DFT results

| Crystal | Method | Remark | Bulk static εzz of the film material (z along the film normal) | ion-clamped dielectric constant of the film's bulk crystal perpendicular to the film plane |
|---|---|---|---|---|
| Ia-3 La2O3(110) on Fm-3m Pt(110) | r2SCAN+rVV10 | this method missed its lab check | 16.6 | 4.03 |